Simulation summary

Within r²SCAN, the (100) PtCeSi surface (I41md) (film thickness 4.1 Å) is found to have an average distance from each atom to its closest neighbor of 2.551 angstrom, a slab thickness d between the centres of the outermost atoms of 2.997 angstrom and a min. internuclear distance of 2.363 angstrom.

A (10-10) film of Zr3C2N (about 8 Å thick ({211} on the underlying cubic axes), with O for the outermost C) was studied in TM, where its electronic density of states near the Fermi level (within about 0.2 eV) equals 0.481 states/eV per atom.